PBEsol gives the (010) face of Sc3As2 [Pnma] (slab thickness = 3.9 Å) a N(E) within ~0.2 eV of E_F of 1.665 states/eV per atom.

LDA predicts that Ge3Te4 [C2/m] has a N(E) within ~0.2 eV of E_F of 0.434 states/eV per atom.

r²SCAN predicts that the (100) face of Mo2CoB2 [Immm] (slab thickness = 6.3 Å) has a N(E) within ~0.2 eV of E_F of 0.611 states/eV per atom.

r²SCAN predicts that Y2IrGe [P21/m] has a N(E) within ~0.2 eV of E_F of 0.723 states/eV per atom.

LDA predicts that the (101) face of NaPoSe2 [I41/amd] (slab thickness = 10.7 Å) has a N(E) within ~0.2 eV of E_F of 0.180 states/eV per atom.

HSE06 gives Pu2Rh2In [P4/mbm] a N(E) within ~0.2 eV of E_F of 0.343 states/eV per atom, a spin polarization near E_F of -7.20 % and a highest spin moment of any atom of 4.681 μ_B.

HSE06 gives the (10-10) face of PdNi5 [P-62m] (slab thickness = 3.8 Å) a N(E) within ~0.2 eV of E_F of 0.254 states/eV per atom, a spin polarization near E_F of -9.13 % and a highest spin moment of any atom of 1.062 μ_B.

r²SCAN gives the (110) surface of In2SbTe [P4/mmm] (6.1 Å film) a N(E) within ~0.2 eV of E_F of 0.329 states/eV per atom.

PBEsol gives Ti2IrSi2 [P4/mbm] a N(E) within ~0.2 eV of E_F of 0.522 states/eV per atom, a VRH shear modulus G of 124.6 GPa, an isotropic Young's modulus in the Voigt–Reuss–Hill (VRH) scheme of 308.2 GPa, an elastic stiffness constant C11 of 392.9 GPa, an elastic stiffness constant C12 of 152.7 GPa and an elastic stiffness constant C13 of 109.0 GPa.

HISS gives the (11-20) face of HfTa2NbC4 [R3m] (slab thickness = 4.8 Å) a N(E) within ~0.2 eV of E_F of 0.300 states/eV per atom.

LDA gives the (010) face of CaAuInGa [Cmc21] (slab thickness = 5.3 Å) a N(E) within ~0.2 eV of E_F of 0.655 states/eV per atom.

PBEsol predicts that the (110) face of AgCuAu2Sn2 [Cmme] (slab thickness = 10.6 Å) has a N(E) within ~0.2 eV of E_F of 0.337 states/eV per atom.

optB88-vdW predicts that Pd6Sb2P [P-62m] has a N(E) within ~0.2 eV of E_F of 0.573 states/eV per atom.

SCAN+rVV10 predicts that the (110) face of Nb2MoCo [P4/mmm] (slab thickness = 8.9 Å) has a N(E) within ~0.2 eV of E_F of 0.803 states/eV per atom, a spin polarization near E_F of -1.63 % and a highest spin moment of any atom of 1.599 μ_B.

HISS gives the (110) face of Ir2PdGa3 [P4/mmm] (slab thickness = 4.1 Å) a N(E) within ~0.2 eV of E_F of 0.603 states/eV per atom.

r2SCAN+SOC predicts that the (110) face of YIrGe [Pnma] (slab thickness = 7.2 Å) has a N(E) within ~0.2 eV of E_F of 0.538 states/eV per atom.